compound, case, functional, remark, "dopant scattering potential for holes (rms matrix element times cell volume, between states 0.78 Å⁻¹ apart and 0.21 eV from the band edge) [eV Å³]"
"P-substituted ZnSe (F-43m, Se-site dopant fraction 6.25%, dopant concentration 1.4×10²¹ cm⁻³)", "neutral dopants in a periodic supercell, undoped r2SCAN lattice parameters, without SOC", LAK on r2SCAN geometries, not checked against measurements, 100